Computed values

## (110) surface of CuCl, reaction Cu* + PMe3(g) → Cu(PMe3)* at a top Cu atom (originally bonded to 3 Cl), 1.60 nm^2 surface supercell
ωB97M-V//r2SCAN+rVV10 results
remark: not checked against measurements; the whole slab distorted, so it may not be the real surface
reaction energy for uptake of the ligand: -1.44 eV